Relaxed structures from a DFT study of interstitial N at the C core of the basal 90° Shockley partial in SiC (P63mc)

They can include metastable forms and reference structures, such as a clean host or a free molecule. Learned potentials proposed many of the starting structures, and made any amorphous part.

The defect in the dipole's cell (C448NSi448, charge +3), relaxed in r2SCAN:
897
Lattice="19.5527 -20.1928 -1.5565 17.7566 20.1928 1.5522 0 0 12.3107" pbc="T T T"
C 17.56 -17.967 -0.016
Si 19.354 -17.339 -0.013
C 19.44 -15.45 -0.013
Si 15.932 -14.795 -0.012
Si 21.228 -14.818 -0.013
C 15.964 -12.91 -0.011
C 21.275 -12.919 -0.013
Si 14.202 -12.278 -0.009
Si 19.506 -12.289 -0.012
Si 24.84 -12.303 -0.017
C 14.205 -10.409 -0.008
C 19.521 -10.4 -0.011
C 24.861 -10.394 -0.013
Si 12.432 -9.795 -0.006
Si 17.745 -9.775 -0.01
Si 23.08 -9.755 -0.012
Si 28.429 -9.767 -0.013
C 12.424 -7.925 -0.006
C 17.732 -7.886 -0.011
C 23.079 -7.845 -0.011
C 28.442 -7.836 -0.009
Si 8.895 -7.314 -0.002
Si 14.193 -7.315 -0.014
Si 19.499 -7.25 -0.012
Si 24.86 -7.204 -0.01
Si 30.235 -7.217 -0.016
C 8.914 -5.438 -0.001
C 14.17 -5.45 -0.023
C 19.455 -5.36 -0.014
C 24.836 -5.288 -0.007
C 30.261 -5.294 -0.021
Si 10.688 -4.859 0.032
Si 5.426 -4.775 0.003
Si 15.91 -4.778 -0.014
Si 21.216 -4.714 -0.014
Si 32.083 -4.701 -0.012
Si 26.623 -4.631 0.025
C 5.514 -2.882 0.01
C 15.833 -2.886 -0.023
C 21.11 -2.815 -0.02
C 32.159 -2.79 -0.018
Si 14.063 -2.301 -0.01
Si 3.785 -2.222 0.006
Si 19.295 -2.208 -0.02
Si 24.66 -2.13 0.006
Si 30.375 -2.126 -0.03
C 3.961 -0.325 0.008
C 19.091 -0.32 -0.023
C 35.985 -0.306 -0.008
C 10.724 -2.982 0.09
C 26.573 -2.688 0.078
Si 8.996 -2.414 0.052
N 9.296 -0.626 0.19
Si 12.119 0.182 0.266
Si 27.191 0.553 0.333
Si 25.056 0.544 1.426
C 20.209 -17.978 1.529
Si 22.015 -17.353 1.532
C 22.101 -15.46 1.528
C 16.793 -15.435 1.526
Si 18.574 -14.807 1.525
Si 23.898 -14.837 1.526
C 13.319 -12.885 1.531
C 18.617 -12.915 1.526
C 23.942 -12.93 1.525
Si 16.853 -12.286 1.527
Si 22.169 -12.291 1.526
C 11.548 -10.409 1.535
C 16.862 -10.407 1.529
C 22.188 -10.393 1.527
C 27.534 -10.408 1.526
Si 9.773 -9.798 1.536
Si 15.089 -9.789 1.532
Si 20.408 -9.765 1.528
Si 25.756 -9.755 1.526
C 9.772 -7.932 1.533
C 15.075 -7.911 1.533
C 20.397 -7.866 1.529
C 25.763 -7.832 1.529
Si 11.544 -7.342 1.542
Si 16.839 -7.277 1.529
Si 22.171 -7.23 1.528
Si 27.55 -7.197 1.533
C 6.28 -5.417 1.539
C 16.8 -5.396 1.526
C 22.129 -5.333 1.528
C 27.559 -5.272 1.542
Si 13.308 -4.879 1.528
Si 8.05 -4.83 1.544
Si 18.551 -4.742 1.526
Si 23.9 -4.683 1.529
Si 29.385 -4.669 1.531
C 13.309 -3.048 1.516
C 2.894 -2.853 1.544
C 18.451 -2.848 1.52
C 23.791 -2.782 1.529
C 29.451 -2.764 1.53
Si 6.4 -2.251 1.541
Si 16.659 -2.247 1.521
Si 21.953 -2.182 1.525
Si 33.111 -2.185 1.527
C 6.608 -0.357 1.53
C 16.462 -0.358 1.513
C 1.323 -0.312 1.544
C 21.711 -0.295 1.522
C 33.335 -0.287 1.508
Si 8.41 0.229 1.476
Si 14.666 0.234 1.484
Si 3.125 0.315 1.549
Si 19.902 0.327 1.527
Si 35.149 0.338 1.527
Si 29.926 0.406 1.51
C 8.736 2.097 1.462
C 14.36 2.123 1.543
C 3.318 2.205 1.542
C 19.722 2.217 1.533
C 24.911 2.385 1.547
Si 10.609 2.691 1.548
Si 5.132 2.824 1.536
Si 16.134 2.802 1.538
Si 21.459 2.873 1.535
Si 31.852 2.9 1.541
C 10.616 4.614 1.537
C 5.219 4.716 1.536
C 16.045 4.69 1.538
C 21.388 4.754 1.543
C 31.911 4.779 1.542
Si 7.026 5.323 1.523
Si 12.419 5.27 1.539
Si 17.819 5.347 1.54
Si 23.136 5.416 1.55
Si 28.418 5.468 1.548
C 7.062 7.237 1.534
C 12.419 7.194 1.542
C 17.785 7.243 1.543
C 28.419 7.327 1.547
Si 10.639 7.843 1.542
Si 15.997 7.853 1.544
Si 21.334 7.898 1.547
C 10.652 9.763 1.544
C 16.001 9.753 1.547
C 21.33 9.777 1.548
C 26.643 9.789 1.55
Si 14.224 10.39 1.546
Si 19.557 10.401 1.547
C 14.251 12.301 1.548
C 19.58 12.295 1.549
Si 16.042 12.924 1.548
C 11.547 -5.486 1.553
C 8.107 -2.944 1.552
Si 27.657 -2.113 1.59
C 30.074 2.29 1.552
Si 26.656 3.007 1.591
C 26.657 4.853 1.57
C 23.114 7.293 1.55
Si 26.646 7.929 1.553
Si 24.871 10.407 1.55
C 24.879 12.282 1.552
Si 21.356 12.916 1.55
C 16.098 14.822 1.55
C 21.406 14.802 1.553
Si 17.895 15.45 1.552
C 18.001 17.349 1.554
Si 16.25 17.989 1.551
Si 11.626 -2.38 1.659
C 28.149 -0.244 1.693
C 12.124 -0.56 2.086
C 13.664 -0.529 2.849
Si 14.068 -2.358 3.044
Si 24.689 -2.13 3.039
C 9.186 -0.413 2.959
C 30.773 -0.254 3.018
C 24.414 -0.241 2.999
Si 22.548 0.367 3.044
Si 7.849 2.772 3.044
C 17.557 -17.966 3.063
Si 19.35 -17.337 3.065
C 19.437 -15.448 3.065
Si 15.941 -14.783 3.066
Si 21.226 -14.817 3.065
C 15.97 -12.903 3.068
C 21.273 -12.918 3.065
Si 14.205 -12.28 3.071
Si 19.504 -12.289 3.066
Si 24.842 -12.302 3.063
C 14.208 -10.412 3.073
C 19.52 -10.399 3.067
C 24.862 -10.393 3.066
Si 12.435 -9.802 3.076
Si 17.744 -9.776 3.07
Si 23.081 -9.755 3.066
Si 28.429 -9.764 3.067
C 12.429 -7.937 3.079
C 17.729 -7.886 3.071
C 23.079 -7.844 3.067
C 28.442 -7.834 3.074
Si 8.894 -7.332 3.073
Si 14.192 -7.315 3.081
Si 19.497 -7.25 3.069
Si 24.86 -7.204 3.067
Si 30.236 -7.217 3.075
C 8.912 -5.47 3.068
C 14.169 -5.449 3.085
C 19.451 -5.36 3.068
C 24.838 -5.29 3.066
C 30.263 -5.295 3.082
Si 10.673 -4.871 3.091
Si 5.428 -4.773 3.077
Si 15.913 -4.789 3.07
Si 21.212 -4.714 3.066
Si 32.088 -4.707 3.074
Si 26.625 -4.633 3.07
C 10.696 -3.012 3.117
C 5.522 -2.877 3.077
C 15.841 -2.906 3.063
C 21.1 -2.818 3.064
C 32.174 -2.803 3.077
C 26.578 -2.691 3.068
Si 9.008 -2.306 3.057
Si 3.793 -2.222 3.082
Si 19.283 -2.209 3.066
Si 30.401 -2.133 3.069
C 3.981 -0.326 3.085
C 19.062 -0.324 3.062
C 35.985 -0.304 3.073
Si 0.489 0.325 3.088
Si 5.782 0.288 3.087
Si 17.252 0.295 3.059
Si 32.55 0.37 3.057
C 11.45 2.067 3.125
C 6.014 2.174 3.074
C 17.059 2.185 3.067
C 22.351 2.25 3.074
C 32.693 2.255 3.076
C 27.517 2.376 3.138
Si 13.346 2.683 3.071
Si 18.812 2.838 3.069
Si 24.061 2.943 3.098
Si 34.475 2.874 3.075
Si 29.271 3.005 3.085
C 13.316 4.613 3.073
C 7.914 4.67 3.06
C 18.727 4.723 3.075
C 24.024 4.808 3.097
C 29.289 4.85 3.082
Si 9.724 5.281 3.081
Si 15.114 5.294 3.075
Si 20.486 5.378 3.08
Si 31.062 5.439 3.081
Si 25.773 5.459 3.105
C 9.742 7.205 3.081
C 15.098 7.209 3.08
C 20.455 7.266 3.083
C 25.765 7.321 3.094
Si 13.315 7.841 3.08
Si 7.964 7.867 3.078
Si 18.671 7.876 3.082
Si 23.989 7.919 3.089
Si 29.306 7.924 3.087
C 13.324 9.752 3.082
C 18.67 9.765 3.084
C 23.985 9.787 3.087
Si 11.549 10.408 3.083
Si 16.895 10.393 3.084
Si 22.213 10.407 3.087
C 11.568 12.336 3.085
C 16.922 12.294 3.086
C 22.229 12.292 3.088
Si 13.367 12.941 3.085
Si 18.704 12.922 3.087
Si 24.002 12.897 3.09
C 13.412 14.846 3.086
C 18.761 14.814 3.09
Si 20.547 15.443 3.092
Si 15.223 15.461 3.088
C 15.322 17.364 3.088
Si 18.909 17.983 3.094
Si 10.956 0.202 3.268
Si 27.844 0.576 3.407
Si 8.408 0.238 4.501
Si 14.465 0.234 4.52
Si 29.987 0.543 4.5
C 20.208 -17.977 4.602
Si 22.012 -17.35 4.606
C 22.099 -15.458 4.603
C 16.791 -15.437 4.604
Si 18.572 -14.808 4.604
Si 23.897 -14.835 4.601
C 13.316 -12.891 4.61
C 18.615 -12.915 4.605
C 23.941 -12.929 4.601
Si 16.852 -12.286 4.608
Si 22.168 -12.29 4.603
C 11.549 -10.411 4.615
C 16.861 -10.406 4.61
C 22.188 -10.392 4.605
C 27.533 -10.405 4.604
Si 9.774 -9.803 4.613
Si 15.088 -9.788 4.614
Si 20.408 -9.763 4.606
Si 25.756 -9.752 4.604
C 9.775 -7.941 4.609
C 15.075 -7.91 4.62
C 20.399 -7.863 4.607
C 25.762 -7.829 4.607
Si 11.545 -7.338 4.617
Si 16.837 -7.274 4.614
Si 22.174 -7.226 4.606
Si 27.545 -7.187 4.612
C 11.537 -5.481 4.625
C 6.28 -5.428 4.609
C 16.795 -5.392 4.616
C 22.136 -5.326 4.605
C 27.537 -5.248 4.621
Si 8.053 -4.84 4.598
Si 13.276 -4.82 4.617
Si 18.543 -4.738 4.608
Si 23.91 -4.675 4.604
Si 29.341 -4.621 4.608
C 8.118 -2.966 4.566
C 2.898 -2.852 4.62
C 13.228 -2.928 4.611
C 18.432 -2.842 4.604
C 23.823 -2.766 4.595
C 29.336 -2.639 4.603
Si 6.419 -2.268 4.612
Si 16.629 -2.239 4.601
Si 21.963 -2.179 4.597
Si 33.123 -2.184 4.608
C 6.628 -0.37 4.628
C 16.341 -0.358 4.558
C 1.35 -0.313 4.63
C 21.713 -0.294 4.578
C 33.341 -0.288 4.603
Si 3.173 0.31 4.646
Si 19.895 0.328 4.59
Si 35.149 0.338 4.612
Si 25.114 0.402 4.585
C 8.739 2.12 4.582
C 14.333 2.129 4.584
C 3.338 2.2 4.632
C 19.716 2.217 4.605
C 24.952 2.291 4.625
C 30.122 2.384 4.62
Si 5.162 2.805 4.636
Si 16.119 2.792 4.593
Si 21.453 2.873 4.61
Si 31.884 2.94 4.617
C 10.619 4.641 4.637
C 5.23 4.705 4.625
C 16.041 4.685 4.609
C 21.385 4.754 4.617
C 26.655 4.84 4.645
C 31.927 4.805 4.619
Si 7.034 5.319 4.615
Si 12.426 5.28 4.617
Si 17.815 5.343 4.612
Si 23.129 5.427 4.625
Si 28.418 5.457 4.631
C 7.065 7.237 4.617
C 12.423 7.201 4.619
C 17.785 7.241 4.618
C 23.11 7.299 4.626
C 28.42 7.32 4.628
Si 10.641 7.849 4.62
Si 15.998 7.855 4.616
Si 21.332 7.899 4.623
Si 26.647 7.926 4.631
C 10.652 9.767 4.622
C 16.001 9.754 4.619
C 21.328 9.777 4.624
C 26.644 9.785 4.627
Si 14.225 10.393 4.62
Si 19.556 10.402 4.623
Si 24.869 10.401 4.627
C 14.251 12.304 4.623
C 19.579 12.296 4.625
C 24.876 12.273 4.626
Si 16.042 12.925 4.624
Si 21.356 12.917 4.627
C 16.098 14.823 4.626
C 21.406 14.804 4.629
Si 17.895 15.451 4.628
C 18.002 17.352 4.632
Si 16.249 17.991 4.629
Si 11.458 -2.377 4.694
Si 27.393 -2.084 4.659
Si 10.611 2.73 4.654
Si 26.657 2.988 4.666
C 26.897 -0.236 4.76
C 10.943 -0.565 5.003
C 9.473 -0.56 5.744
C 17.557 -17.967 6.137
Si 19.349 -17.337 6.139
C 19.436 -15.448 6.141
Si 15.931 -14.795 6.143
Si 21.224 -14.815 6.14
C 15.963 -12.91 6.145
C 21.272 -12.917 6.141
Si 14.202 -12.278 6.148
Si 19.504 -12.288 6.143
Si 24.84 -12.3 6.14
C 19.519 -10.399 6.145
C 24.861 -10.392 6.142
Si 17.744 -9.773 6.148
Si 23.081 -9.754 6.143
Si 28.43 -9.763 6.143
C 23.079 -7.844 6.144
C 28.443 -7.833 6.147
Si 8.89 -7.343 6.144
Si 19.498 -7.248 6.146
Si 24.86 -7.203 6.146
Si 30.236 -7.216 6.139
C 8.905 -5.493 6.133
C 19.452 -5.357 6.145
C 24.836 -5.287 6.149
C 30.262 -5.294 6.134
Si 5.422 -4.795 6.145
Si 21.212 -4.711 6.142
Si 32.083 -4.701 6.143
C 5.512 -2.907 6.137
C 15.799 -2.87 6.149
C 21.1 -2.813 6.136
C 32.159 -2.79 6.137
Si 8.992 -2.384 6.082
Si 19.278 -2.205 6.137
Si 30.375 -2.126 6.125
C 13.766 -0.383 6.138
C 19.045 -0.319 6.123
C 24.272 -0.258 6.101
C 35.991 -0.306 6.146
C 30.635 -0.227 6.081
Si 17.21 0.298 6.115
Si 22.498 0.364 6.125
Si 32.498 0.373 6.125
C 17.044 2.189 6.134
C 22.344 2.251 6.145
Si 7.916 2.757 6.144
Si 13.44 2.78 6.142
Si 18.806 2.836 6.141
Si 24.058 2.946 6.146
C 14.204 -10.41 6.151
Si 12.432 -9.795 6.156
C 12.423 -7.925 6.162
C 17.731 -7.883 6.15
Si 14.184 -7.295 6.156
C 14.151 -5.418 6.161
Si 10.666 -4.894 6.174
Si 15.896 -4.763 6.151
Si 26.623 -4.631 6.18
C 10.677 -3.065 6.208
C 26.573 -2.687 6.233
Si 14.016 -2.268 6.155
Si 3.801 -2.229 6.161
Si 24.66 -2.129 6.161
C 4.052 -0.335 6.201
Si 0.488 0.326 6.157
Si 5.919 0.258 6.234
C 11.659 2.127 6.169
C 6.069 2.155 6.186
C 32.683 2.254 6.153
C 27.507 2.361 6.216
Si 34.47 2.871 6.154
Si 29.262 2.962 6.175
C 7.932 4.668 6.155
C 13.365 4.674 6.151
C 18.725 4.723 6.151
C 24.022 4.809 6.158
C 29.284 4.824 6.168
Si 9.736 5.301 6.17
Si 15.143 5.326 6.15
Si 20.485 5.376 6.156
Si 31.057 5.429 6.161
Si 25.773 5.456 6.178
C 9.745 7.219 6.164
C 15.114 7.228 6.157
C 20.455 7.265 6.16
C 25.765 7.319 6.171
Si 7.966 7.872 6.158
Si 13.325 7.85 6.155
Si 18.672 7.877 6.157
Si 23.988 7.916 6.166
Si 29.307 7.923 6.166
C 13.329 9.757 6.159
C 18.67 9.765 6.16
C 23.984 9.782 6.165
Si 11.552 10.406 6.161
Si 16.894 10.394 6.159
Si 22.212 10.404 6.163
C 11.574 12.326 6.164
C 16.921 12.295 6.162
C 22.227 12.287 6.164
Si 13.37 12.939 6.164
Si 18.703 12.921 6.164
Si 24.001 12.89 6.164
C 13.418 14.843 6.166
C 18.761 14.814 6.166
Si 20.547 15.442 6.168
Si 15.227 15.459 6.166
C 15.33 17.361 6.168
Si 18.914 17.983 6.172
Si 11.981 0.235 6.274
Si 27.191 0.554 6.49
Si 9.435 0.231 7.447
C 8.078 -3.029 7.599
Si 25.057 0.545 7.58
C 8.959 2.12 7.617
C 20.203 -17.978 7.677
Si 22.006 -17.349 7.676
C 22.096 -15.457 7.677
C 16.792 -15.435 7.681
Si 18.572 -14.807 7.68
Si 23.893 -14.833 7.672
C 13.317 -12.886 7.687
C 18.615 -12.914 7.682
C 23.939 -12.927 7.676
Si 16.851 -12.285 7.683
Si 22.166 -12.289 7.68
C 11.547 -10.407 7.694
C 16.859 -10.405 7.685
C 22.187 -10.391 7.682
C 27.536 -10.406 7.681
Si 9.772 -9.795 7.694
Si 15.087 -9.783 7.689
Si 20.408 -9.764 7.683
Si 25.757 -9.754 7.681
C 9.77 -7.928 7.694
C 15.073 -7.902 7.691
C 20.399 -7.865 7.683
C 25.764 -7.831 7.684
Si 11.54 -7.326 7.705
Si 16.836 -7.267 7.687
Si 22.172 -7.229 7.683
Si 27.55 -7.196 7.689
C 11.528 -5.464 7.72
C 6.265 -5.441 7.689
C 16.792 -5.382 7.687
C 22.13 -5.332 7.682
C 27.56 -5.271 7.698
Si 8.04 -4.873 7.657
Si 13.264 -4.796 7.697
Si 18.544 -4.735 7.683
Si 23.9 -4.682 7.684
Si 29.385 -4.669 7.686
C 2.9 -2.862 7.696
C 13.195 -2.904 7.703
C 18.435 -2.839 7.679
C 23.79 -2.781 7.682
C 29.451 -2.763 7.685
Si 6.376 -2.351 7.691
Si 11.43 -2.305 7.727
Si 16.635 -2.228 7.682
Si 21.951 -2.18 7.677
Si 33.111 -2.185 7.682
Si 27.657 -2.113 7.746
C 1.332 -0.315 7.694
C 16.411 -0.342 7.678
C 21.703 -0.293 7.668
C 33.333 -0.287 7.66
Si 3.139 0.311 7.701
Si 14.601 0.28 7.68
Si 19.889 0.329 7.668
Si 35.147 0.338 7.677
Si 29.925 0.406 7.666
C 3.328 2.201 7.699
C 14.375 2.17 7.688
C 19.715 2.219 7.68
C 30.074 2.289 7.708
C 24.91 2.386 7.702
Si 5.153 2.812 7.694
Si 10.745 2.773 7.703
Si 16.145 2.817 7.683
Si 21.455 2.873 7.686
Si 31.851 2.9 7.696
Si 26.655 3.007 7.747
C 5.226 4.71 7.694
C 10.676 4.668 7.705
C 16.058 4.705 7.691
C 21.386 4.754 7.696
C 31.91 4.778 7.698
C 26.657 4.853 7.726
Si 7.032 5.325 7.682
Si 12.46 5.313 7.696
Si 17.826 5.354 7.692
Si 23.135 5.415 7.704
Si 28.418 5.467 7.704
C 7.064 7.24 7.694
C 12.436 7.221 7.697
C 17.791 7.248 7.698
C 23.113 7.292 7.705
C 28.42 7.326 7.704
Si 10.647 7.853 7.702
Si 16.005 7.864 7.696
Si 21.334 7.896 7.7
Si 26.646 7.928 7.71
C 10.654 9.77 7.702
C 16.003 9.76 7.699
C 21.328 9.774 7.701
C 26.643 9.787 7.707
Si 14.226 10.394 7.7
Si 19.555 10.4 7.7
Si 24.867 10.398 7.704
C 14.252 12.304 7.703
C 19.577 12.292 7.702
C 24.871 12.267 7.703
Si 16.042 12.924 7.703
Si 21.352 12.91 7.703
C 16.099 14.822 7.705
C 21.401 14.794 7.704
Si 17.897 15.449 7.706
C 18.005 17.348 7.709
Si 16.253 17.989 7.706
C 11.189 -0.412 7.832
C 28.149 -0.244 7.85
C 6.726 -0.51 7.864
C 8.215 -0.505 8.583
Si 8.819 -2.325 9.124
Si 7.92 2.743 9.144
C 17.556 -17.967 9.217
Si 19.348 -17.338 9.217
C 19.436 -15.449 9.219
Si 15.941 -14.783 9.222
Si 21.224 -14.816 9.217
C 15.969 -12.902 9.223
C 21.272 -12.917 9.219
Si 14.203 -12.279 9.226
Si 19.504 -12.288 9.221
Si 24.841 -12.303 9.214
C 14.204 -10.41 9.227
C 19.52 -10.399 9.222
C 24.862 -10.394 9.22
Si 12.433 -9.793 9.232
Si 17.744 -9.774 9.223
Si 23.081 -9.755 9.221
Si 28.43 -9.764 9.223
C 12.426 -7.923 9.238
C 17.732 -7.884 9.223
C 23.08 -7.845 9.221
C 28.442 -7.834 9.229
Si 8.889 -7.319 9.23
Si 14.187 -7.294 9.229
Si 19.499 -7.249 9.222
Si 24.861 -7.204 9.222
Si 30.236 -7.216 9.232
C 8.891 -5.45 9.225
C 14.155 -5.414 9.228
C 19.453 -5.358 9.22
C 24.838 -5.29 9.221
C 30.263 -5.294 9.238
Si 5.422 -4.8 9.239
Si 10.636 -4.822 9.237
Si 15.899 -4.76 9.225
Si 21.214 -4.713 9.22
Si 32.088 -4.707 9.229
Si 26.625 -4.633 9.226
C 15.803 -2.866 9.224
C 21.103 -2.817 9.216
C 32.174 -2.803 9.232
C 26.578 -2.691 9.223
Si 14.023 -2.256 9.228
Si 3.79 -2.24 9.24
Si 19.288 -2.206 9.215
Si 24.69 -2.13 9.193
Si 30.401 -2.132 9.224
C 13.78 -0.371 9.245
C 3.951 -0.341 9.248
C 19.072 -0.319 9.207
C 30.774 -0.254 9.173
C 35.978 -0.305 9.221
C 24.412 -0.24 9.152
Si 0.478 0.325 9.231
Si 17.269 0.307 9.207
Si 22.545 0.367 9.193
Si 32.55 0.37 9.211
C 6.045 2.145 9.215
C 17.065 2.198 9.221
C 22.348 2.251 9.226
C 32.692 2.255 9.231
Si 13.462 2.787 9.244
Si 18.817 2.845 9.223
Si 34.474 2.873 9.229
Si 29.27 3.004 9.241
C 7.936 4.653 9.203
C 13.371 4.678 9.235
C 18.732 4.729 9.231
C 29.289 4.849 9.238
Si 9.747 5.279 9.238
Si 15.15 5.332 9.234
Si 20.49 5.381 9.235
Si 31.062 5.438 9.237
C 9.747 7.205 9.24
C 15.115 7.233 9.236
C 20.458 7.268 9.24
Si 7.968 7.869 9.233
Si 13.326 7.852 9.239
Si 18.675 7.88 9.237
Si 23.988 7.918 9.245
Si 29.305 7.925 9.244
C 13.328 9.76 9.241
C 18.67 9.767 9.24
C 23.984 9.784 9.244
Si 11.551 10.412 9.241
Si 16.895 10.395 9.24
Si 22.209 10.401 9.242
C 11.569 12.338 9.242
C 16.921 12.295 9.242
C 22.221 12.282 9.243
Si 13.368 12.942 9.241
Si 18.703 12.919 9.243
Si 23.994 12.882 9.242
C 13.412 14.847 9.241
C 18.761 14.811 9.245
Si 20.548 15.434 9.245
Si 15.224 15.46 9.243
C 15.322 17.363 9.242
Si 18.914 17.98 9.247
C 5.516 -2.919 9.252
C 10.593 -2.914 9.262
Si 11.964 0.237 9.337
Si 5.736 0.253 9.258
C 11.673 2.121 9.274
C 27.517 2.376 9.294
Si 24.059 2.943 9.252
C 24.023 4.808 9.253
Si 25.773 5.459 9.261
C 25.765 7.321 9.251
Si 27.845 0.575 9.564
Si 8.273 0.262 10.291
Si 23.895 -14.834 10.749
C 23.826 -2.766 10.75
C 16.455 -0.343 10.747
C 21.721 -0.294 10.73
Si 14.654 0.274 10.746
Si 19.908 0.329 10.741
Si 25.111 0.402 10.739
Si 29.987 0.543 10.655
C 8.766 2.086 10.709
Si 7.031 5.314 10.75
C 20.205 -17.978 10.756
Si 22.008 -17.349 10.754
C 22.098 -15.457 10.754
C 16.792 -15.437 10.76
Si 18.574 -14.809 10.76
C 13.315 -12.89 10.765
C 18.616 -12.917 10.76
C 23.941 -12.929 10.753
Si 16.853 -12.286 10.762
Si 22.168 -12.291 10.757
C 11.546 -10.406 10.768
C 16.862 -10.407 10.763
C 22.188 -10.392 10.759
C 27.534 -10.41 10.758
Si 9.773 -9.791 10.77
Si 15.09 -9.788 10.762
Si 20.409 -9.764 10.76
Si 25.756 -9.755 10.759
C 9.771 -7.92 10.769
C 15.079 -7.911 10.759
C 20.4 -7.864 10.76
C 25.762 -7.831 10.762
Si 11.539 -7.315 10.77
Si 16.84 -7.272 10.76
Si 22.175 -7.227 10.76
Si 27.545 -7.188 10.767
C 6.284 -5.419 10.778
C 11.524 -5.44 10.773
C 16.799 -5.388 10.757
C 22.138 -5.327 10.759
C 27.537 -5.249 10.776
Si 8.05 -4.813 10.767
Si 13.276 -4.815 10.766
Si 18.549 -4.738 10.758
Si 23.912 -4.675 10.758
Si 29.341 -4.621 10.763
C 2.892 -2.858 10.777
C 8.119 -2.91 10.777
C 13.214 -2.92 10.765
C 18.447 -2.843 10.753
C 29.335 -2.638 10.759
Si 11.453 -2.392 10.822
Si 6.393 -2.264 10.791
Si 16.655 -2.23 10.753
Si 21.968 -2.179 10.75
Si 33.123 -2.185 10.763
Si 27.392 -2.084 10.814
C 6.583 -0.371 10.811
C 1.315 -0.314 10.774
C 33.341 -0.288 10.758
Si 3.114 0.313 10.782
Si 35.148 0.337 10.766
C 3.322 2.202 10.767
C 14.391 2.164 10.777
C 19.718 2.219 10.761
C 24.951 2.291 10.779
C 30.123 2.384 10.775
Si 10.683 2.667 10.793
Si 5.144 2.816 10.755
Si 16.156 2.818 10.769
Si 21.455 2.874 10.765
Si 31.884 2.94 10.773
Si 26.656 2.988 10.821
C 10.64 4.6 10.785
C 5.223 4.71 10.76
C 16.061 4.705 10.772
C 21.386 4.756 10.774
C 26.654 4.84 10.801
C 31.927 4.805 10.775
Si 12.438 5.282 10.775
Si 17.829 5.355 10.773
Si 23.131 5.428 10.782
Si 28.417 5.457 10.786
C 7.064 7.232 10.765
C 12.424 7.202 10.775
C 17.792 7.249 10.776
C 23.111 7.3 10.784
C 28.419 7.32 10.783
Si 10.642 7.848 10.777
Si 16.004 7.863 10.777
Si 21.333 7.9 10.781
Si 26.647 7.929 10.788
C 10.653 9.767 10.778
C 16.003 9.759 10.779
C 21.328 9.777 10.782
C 26.643 9.789 10.786
Si 14.226 10.394 10.78
Si 19.555 10.401 10.78
Si 24.868 10.403 10.783
C 14.251 12.304 10.78
C 19.576 12.292 10.782
C 24.874 12.277 10.783
Si 16.042 12.924 10.781
Si 21.352 12.909 10.783
C 16.098 14.822 10.781
C 21.401 14.792 10.786
Si 17.896 15.449 10.783
C 18.002 17.349 10.784
Si 16.249 17.989 10.781
C 26.894 -0.236 10.915
C 11.168 -0.455 10.994
C 9.765 -0.341 11.231
C 30.636 -0.227 12.236
C 13.875 -0.41 12.26
C 24.273 -0.259 12.258
Si 0.478 0.326 12.314
Si 5.762 0.296 12.324
Si 17.285 0.301 12.287
Si 22.499 0.363 12.282
Si 32.5 0.373 12.281
C 6.002 2.178 12.3
C 17.064 2.191 12.308
C 22.344 2.251 12.302
C 32.685 2.254 12.309
Si 7.84 2.756 12.256
Si 13.442 2.761 12.32
Si 18.818 2.841 12.307
Si 24.058 2.945 12.302
Si 34.472 2.87 12.31
Si 29.262 2.962 12.33
C 7.914 4.66 12.285
C 13.354 4.656 12.313
C 18.731 4.726 12.312
C 24.022 4.809 12.314
C 29.284 4.824 12.323
Si 9.724 5.274 12.308
Si 15.138 5.32 12.31
Si 20.489 5.379 12.315
Si 31.056 5.43 12.316
Si 25.773 5.457 12.334
C 9.742 7.202 12.312
C 15.109 7.223 12.313
C 20.457 7.267 12.318
C 25.765 7.32 12.327
Si 13.319 7.841 12.316
Si 7.965 7.865 12.307
Si 18.673 7.878 12.317
Si 23.989 7.919 12.323
Si 29.305 7.926 12.319
C 13.327 9.751 12.317
C 18.67 9.766 12.32
C 23.986 9.787 12.323
Si 11.551 10.404 12.317
Si 16.894 10.393 12.319
Si 22.213 10.407 12.321
C 11.574 12.325 12.319
C 16.92 12.294 12.32
C 22.229 12.291 12.322
Si 13.37 12.939 12.32
Si 18.703 12.92 12.321
Si 24.004 12.897 12.324
C 13.418 14.843 12.322
C 18.759 14.812 12.323
Si 20.545 15.438 12.325
Si 15.227 15.459 12.321
C 15.329 17.361 12.322
Si 18.906 17.981 12.325
C 11.646 2.054 12.374
C 27.506 2.361 12.371
